Simulation summary

We ran transition-state theory on optB88-vdW//r²SCAN+rVV10 on the reaction BuCCH → C6H9* + H* (by C-H scission; BuCCH = 1-hexyne) on bare Ru(0001) (1.01 nm² cell, gas at 10 Pa) (remark: r2SCAN+rVV10 missed its lab check on sticking probabilities; assumes that the H is carried off) and found that its log10(r<sub>net</sub> / s⁻¹) per site at 150 °C, competing reactions neglected is 4.4, its log10(r<sub>net</sub> / s⁻¹) per site at 250 °C, competing reactions neglected is 4.4, its log10(r<sub>net</sub> / s⁻¹) per site at 350 °C, competing reactions neglected is 4.4 and its log10(r<sub>net</sub> / s⁻¹) per site at 450 °C, competing reactions neglected is 4.3.
We ran ωB97X-D3(BJ) on the post-reaction complex of the abstraction WO<sub>2</sub>Cl<sub>2</sub> + H → WO<sub>2</sub>Cl + HCl in the gas phase (doublet state) and found that its relative entropy at 298 K and 1 bar (vs. separated reactants) is -77.8 J/(mol K), its Hirshfeld partial charge summed over the first reactant's atoms is -0.16 e and its excess of spin-up over spin-down electrons on the first reactant's atoms is 0.98.
We ran r²SCAN on HSE06 geometries on the N interstitial in 4H-silicon carbide in P6<sub>3</sub>mc, hexagonal (4H polytype, charge 0, spin 1/2, about Cs symmetry, nucleus: Si with 1 N at 1.71 Å and 3 C at 1.84 to 1.91 Å, 2.52 Å from the atom with the most spin, mean of 2 alike) and found that its N↑ − N↓ in the atom's Voronoi cell is 0.023 electrons.
We ran ωB97X-D3(BJ) on the gas-phase addition reaction of MoOF<sub>4</sub> with SiH<sub>4</sub> giving Mo(SiH<sub>3</sub>)(OH)F<sub>4</sub> (remark: a species has a lower, rearranged form) and found that its reaction entropy change ΔS at 298 K and a pressure of 1 bar is -122.1 J/(mol K) and its ΔZPVE from reactants to products is 12.9 kJ mol⁻¹.
We ran r²SCAN+rVV10 on interstitial B in zinc-blende InP in F-43m (remark: the spin is unsure; a lower state may be missing) and found that its N<sub>unpaired</sub> (q = +3) is 0.0, its N<sub>unpaired</sub> (q = +1) is 0.0, its N<sub>unpaired</sub> (q = 0) is 1 and its on-site magnetic moment of B in the 0 charge state, integrated over the PAW sphere is 0.12 μB.
We ran LDA on r²SCAN+rVV10 geometries on a freestanding HfO<sub>2</sub> membrane with (-111) faces and 5 cation layers, derived from the monoclinic P21/c polymorph (5 H<sub>2</sub>O(ads) per side per cell, cell area 44 Å²) (remark: the same calculation in r2SCAN+rVV10 missed its lab check) and found that its specific surface energy (mean of both faces, relative to the crystal and free H2O at 0 K) is -1.30 J m⁻² and its total-energy change on adsorption per H<sub>2</sub>O added to the pristine slab (negative if stabilizing) is -1.466 eV.
We ran HSE06 on r²SCAN geometries on an O atom (bonded to 1 Ga and 2 Zn at 1.77 to 1.94 Å) in amorphous InGaZnO4 of low density (5.53 g/cm³) (defect-free, quenched sample 4) (remark: such values missed their lab check; a learned potential made the glass; the sign means little, as η is near 1) and found that its nuclear quadrupole coupling constant C_Q of ¹⁷O is 5.53 MHz.
We ran scalar-relativistic ωB97M-V on the Na + Ga system (two neutral atoms in free space) (lowest state found, referenced to the free atoms) (remark: not checked against measurements) and found that its interaction energy at a separation of 1.6 Å is 5.780 eV, its interaction energy at a separation of 1.8 Å is 3.039 eV, its interaction energy at a separation of 2 Å is 1.504 eV, its interaction energy at a separation of 2.2 Å is 0.502 eV, its interaction energy at a separation of 2.4 Å is -0.040 eV and its interaction energy at a separation of 2.6 Å is -0.451 eV.
When the reaction Ru(tmm)(CO)3 → Ru(tmm)(CO)2* + CO (Ru(tmm)(CO)3 = tricarbonyl(trimethylenemethane)ruthenium) at a full inhibitor layer of HCOOH (bound by HCOOH + OH* → CHO2* + H2O; 1.4 per nm²), less one molecule per cell, on SiOCH model surface of methylated a-SiO<sub>2</sub> (2.8 Si-CH<sub>3</sub>/nm², 1.4 OH/nm²) (lateral cell area: 1.45 nm²) is calculated with rev-vdW-DF2//r²SCAN+rVV10 (remark: not checked against measurements; one patch of a glass that a learned potential made; the slab may have a lower form), the reaction energy before product desorption, relative to the separated reactants is 1.05 eV and the ΔE<sub>r</sub> for non-interacting reactants going to non-interacting products is 1.25 eV.
We ran RPBE on a lone Al adatom on a single pseudomorphic Al layer supported on Cu(111) (remark: not checked against measurements; the adatom is metastable, as it's lower once it enters or rearranges the surface; it may sink or react before it hops; the adatom is partly embedded, or the surface buckles under it; the added element's arrangement is assumed) and found that its barrier for replacement of a surface-layer atom by the adatom (exchange process) is 0.108 eV.
When a Ga atom (bonded to 4 O; 2.98 Å from the defect) at interstitial H (charge -1; as a hydroxyl; nearest metals Ga at 2.4 Å, Zn at 2.6 Å, Zn at 2.8 Å, In at 2.9 Å and Ga at 3.0 Å) in a-InGaZnO (In:Ga:Zn = 4:2:3) is calculated with LAK on r²SCAN geometries (remark: such values missed their lab check; a learned potential made the glass; metals trap two of the electrons, and in HSE06 such forms are almost never as stable as charge +1), the ⁷¹Ga quadrupole coupling C_Q (eQV_zz/h) is -9.0 MHz.
We ran r²SCAN + Landauer transport on the Σ5 (310)[001] symmetric tilt GB in CsCl-type RuAl with Ag on Ru sites (with 1.18 solute atoms per square nanometre) (remark: this method missed its lab check on pure metals' clean boundaries; the solute hardly binds there; the solute's site lies off the boundary plane; may not be converged) and found that its ΔRA relative to the clean boundary is -0.26 fΩ m², its areal resistance is 2.13 fΩ m², its average electron reflection coefficient is 73.6 % and its G/A (Landauer) is 0.3450 ×10¹⁵ S/m².
We ran r²SCAN+rVV10 on rutile TiO<sub>2</sub>–ZrO<sub>2</sub> with (001) superlattice ordering (3 and 3 cation planes in turn, stress-free, space group Amm2) (remark: not checked against measurements) and found that its O character of the VBM is 0.99, its fractional contribution of titanium to the conduction band edge is 0.88, its fractional contribution of zirconium to the conduction band edge is 0.07 and its fractional contribution of oxygen to the conduction band edge is 0.05.
When AlCl3 adsorbed on GaN(0001), with H on three in four of the top Ga atoms (intact molecule, surface coverage 0.95 nm^-2) is calculated with r²SCAN+rVV10 (remark: not checked against measurements; partly dissociated, with a bond stretched by over 18%; the slab has an unscreened polarization field; a bond of the surface opens), the binding energy relative to ½ Al<sub>2</sub>Cl<sub>6</sub> (negative = more stable than ½ Al<sub>2</sub>Cl<sub>6</sub>) is -1.63 eV.
When lone magnesium atom on a free-standing one-layer GaS membrane with one missing S atom in the top face is calculated with rev-vdW-DF2 on r²SCAN+rVV10 geometries (remark: not checked against measurements; a trap on the path costs more to leave; from below, a trap on the path costs more to leave), the activation energy for passing through the sheet from above, starting from the landing site is 1.28 eV and the E<sub>a</sub> for penetration of the sheet from below, from the landing site is 1.03 eV.
When the gas-phase reaction AlMe2(OiPr) → AlMe2(OH) + propene is calculated with ωB97M(2)//PBE0-D3(BJ) (remark: not checked against measurements), the reaction enthalpy change, ΔH<sub>rxn</sub> (298 K) is 59.0 kJ mol⁻¹.